First-principles data

## 2H-WS2, Ir atom occupying a W lattice site
r²SCAN+rVV10 with HSE06 band edges results
remark: such peaks were too low in GaN
luminescence peak if a centre of charge -1 captures a hole radiatively: 0.67 eV

## sinoite (Si2ON2), Pt atom occupying a Si lattice site
r²SCAN with HSE06 band edges results
remark: such peaks were too low in GaN
E_em (radiative e⁻ capture, initial charge 0): 3.29 eV

## cubic Y2O3 (Ia-3), interstitial Pd
r²SCAN with HSE06 band edges results
remark: a lower state may be missing; such peaks were too low in GaN
luminescence peak if a centre of charge 0 captures a hole radiatively: 1.13 eV

## CuAu-ordered AlGaAs2, Ti atom occupying a Ga lattice site, an ordered alloy
r²SCAN with HSE06 band edges results
remark: such peaks were too low in GaN; this method missed its lab check on levels
E_em (radiative e⁻ capture, initial charge +1): 0.98 eV

## α-AlF3 (No. 167), O atom occupying a F lattice site
r²SCAN with HSE06 band edges results
remark: such peaks were too low in GaN; this method missed its lab check on levels
E_em (radiative e⁻ capture, initial charge 0): 3.43 eV

## Al7BN8 (Cm), vanadium (V, which isn't a vacancy) on Al's site, an ordered alloy, on the 4b site with 4 N neighbours at a mean 1.90 Å
r²SCAN with HSE06 band edges results
remark: such peaks were too low in GaN; this method missed its lab check on levels
luminescence peak if a centre of charge 0 captures a hole radiatively: 1.79 eV

## GeAsSe (No. 52), I atom occupying a Se lattice site
r²SCAN+rVV10 with HSE06 band edges results
remark: such peaks were too low in GaN; this method missed its lab check on levels
luminescence peak if a centre of charge -1 captures a hole radiatively: 1.20 eV

## 2H-WSe2, Ir atom occupying a W lattice site
r²SCAN+rVV10 with HSE06 band edges results
remark: such peaks were too low in GaN
E_em (radiative e⁻ capture, initial charge +1): 0.74 eV

## C (No. 227), substitutional Hf impurity
r²SCAN with HSE06 band edges results
remark: such peaks were too low in GaN
E_em (radiative e⁻ capture, initial charge +1): 4.27 eV

## tetragonal TiPbO3 (No. 99), Cr interstitial
r²SCAN with HSE06 band edges results
remark: a lower state may be missing; such peaks were too low in GaN
E_em (radiative e⁻ capture, initial charge +3): 1.73 eV

## GeSi3 (P-4m2), Ta on Ge's site, an ordered alloy
r²SCAN with HSE06 band edges results
remark: such peaks were too low in GaN; this method missed its lab check on levels
luminescence peak if a centre of charge -1 captures a hole radiatively: 0.61 eV

## rutile TiO2 (P42/mnm), Pt on Ti's site
r²SCAN with HSE06 band edges results
remark: a charge may not be stable; such peaks were too low in GaN
E_em (radiative e⁻ capture, initial charge +1): 2.09 eV

## 3C-SiC, Mo interstitial
r²SCAN with HSE06 band edges results
remark: a lower state may be missing; such peaks were too low in GaN
E_em (radiative e⁻ capture, initial charge +2): 0.52 eV

## GaN, La atom occupying a Ga lattice site
r²SCAN with HSE06 band edges results
remark: such peaks were too low in GaN
E_em (radiative e⁻ capture, initial charge +1): 2.39 eV

## ceria (CeO2) (Fm-3m), interstitial Al
r²SCAN with HSE06 band edges + a polaron self-interaction correction results
remark: a lower state may be missing; such peaks were too low in GaN
luminescence peak if a centre of charge +2 captures a hole radiatively: 2.38 eV

## alpha-BeO, Cl atom occupying an O lattice site
r²SCAN with HSE06 band edges results
remark: a charge may not be stable; such peaks were too low in GaN; this method missed its lab check on levels
luminescence peak if a centre of charge 0 captures a hole radiatively: 5.88 eV